Within DFT (PBE), N on the O site (N_O) in scheelite-type calcium molybdate (I41/a) (doped with 6.25% nitrogen) is found to have a length of lattice vector a of 5.296 Å, a c-axis lattice parameter of 11.62 Å, a mean dopant–nearest-neighbour distance of 1.838 Å and a volume change per atom of 0.674 %.
Sn substituting for In in LiInBr2I2 (P2/m) (1 in 4) was studied in PBE+D3(BJ), where its length of lattice vector a equals 6.670 Å, its lattice constant b equals 4.079 Å, its c-axis lattice parameter equals 6.871 Å, its mean dopant-site bond length (CN = 6) equals 2.925 Å and its volume change per atom equals 0.108 %.
An atomically thin sheet of TiSSe was studied in DFT (PBEsol), where its length of lattice vector a equals 3.361 Å and its thickness t measured between outermost atomic centres equals 3.109 Å.
TiSnS4 (Imma) was studied in DFT (PBEsol), where its length of lattice vector a equals 6.855 Å, its lattice constant b equals 7.295 Å, its c-axis lattice parameter equals 10.15 Å, its density equals 3.858 g/cm³, its avg. NN distance r_NN equals 2.455 Å and its shortest interatomic distance equals 2.419 Å.